DFT results

r2SCAN gives cubic TaV2O6N (Pa-3) a density of 3.91 g/cm³, an energy above competing phases of 119 meV/atom and a cohesive energy of 6.35 eV/atom.
r2SCAN predicts that Γ-Fe4Zn9 has a density of 7.70 g/cm³, an energy above competing phases of -8 meV/atom, a cohesive energy of 2.48 eV/atom and a states at Fermi level of 0.31 per eV per atom.
r2SCAN predicts that CsKAs (R-3m) has a density of 3.57 g/cm³, an energy above competing phases of 26 meV/atom and a cohesive energy of 1.95 eV/atom.
As measured, YAsO4 (I41/amd) has a density of 4.85 g/cm³ (chernovite (zircon type)). r2SCAN gives zircon-type YAsO4 (I41/amd) a density of 4.81 g/cm³, an energy above competing phases of -191 meV/atom and a cohesive energy of 5.68 eV/atom.
r²SCAN+rVV10 gives trigonal Cu2ZnGaSi2P3S3 (P31) a density of 3.85 g/cm³, an energy above competing phases of 26 meV/atom and a cohesive energy of 4.06 eV/atom.
r2SCAN predicts that monoclinic NaLi2BaYCd2Sb4 (P21/m) has a density of 5.32 g/cm³ and a cohesive energy of 2.88 eV/atom.
Experimentally, CuTe (Pmmn) has a density of 7.1 g/cm³ (vulcanite, calculated from unit cell, X-ray). r²SCAN+D4 gives vulcanite CuTe (Pmmn) a density of 6.95 g/cm³, an energy above competing phases of 9 meV/atom and a states at Fermi level of 0.36 per eV per atom.
r²SCAN+U gives tetragonal NiPtO4 (I41md) a density of 8.65 g/cm³, an energy above competing phases of 36 meV/atom and a states at Fermi level of 0.37 per eV per atom.
r2SCAN gives tetragonal Ti2Re (I4/mmm) a density of 9.73 g/cm³, a cohesive energy of 5.90 eV/atom and a states at Fermi level of 0.553 per eV per atom.
r2SCAN gives CdGa4ON4 (R3m) a density of 6.34 g/cm³, an energy above competing phases of 42 meV/atom and a cohesive energy of 4.16 eV/atom.
PBEsol gives tetragonal NiPb2 (P42/mnm) a density of 11.01 g/cm³, an energy above competing phases of 102 meV/atom and a states at Fermi level of 0.52 per eV per atom.
r²SCAN+rVV10 predicts that monoclinic CsCuO2F4 (C2/m) has a density of 3.60 g/cm³, an energy above competing phases of 548 meV/atom and a cohesive energy of 2.92 eV/atom.